First-principles data

| formula | symmetry | functional | calculated band gap [eV] |
|---|---|---|---|
| rhombohedral InAsO₃ | R3m, #160 | DD-r2SCANH with spin-orbit coupling | 5.90 |